r²SCAN predicts that monoclinic TiV5 (C2/m) has a modulus of rigidity of 57 GPa and an elastic modulus (E) of 149 GPa.